Q: What does DFT-r2SCAN give for SnMoV₂ in No. 123?
A: The resistivity times mean free path along worst axis is 15.8 ×10⁻¹⁶ Ω m² and the spin polarisation of current is -10 %.

Q: What does DFT-r2SCAN give for CaRh4Zn8 in I4/mmm (remark: metallic, and in good metals electrons carry most of the heat)?
A: The bulk over shear modulus is 2.28, the longitudinal sound speed is 4.85 km/s, the transverse sound speed is 2.55 km/s, the mean sound speed is 2.85 km/s, the Debye temperature is 341 K and the minimum lattice thermal conductivity is 0.89 W/(m K).